[r²SCAN] TiV3Al2C2 (P3m1, No. 156): net magnetic moment μ = 0.00 μ_B/atom
[r²SCAN] Ag5VS4Br2 (Amm2, No. 38): net magnetic moment μ = 0.00 μ_B/atom
[r²SCAN] LaCeRu4 (F-43m, No. 216): net magnetic moment μ = 0.00 μ_B/atom
[PBE+U] zinc-blende CoO: net magnetic moment μ = 0.00 μ_B/atom